When sodium lithium niobium sulfide (Na2LiNbS4) (space group P-42m) is calculated with DFT-PBEsol, the lowest optical phonon at the zone centre (negative if imaginary) is 40.26 cm⁻¹, the mean electronic relative permittivity is 2.584, the long-wavelength refractive index (mean over directions) is 1.607 and the birefringence (extraordinary less ordinary index) is 0.102.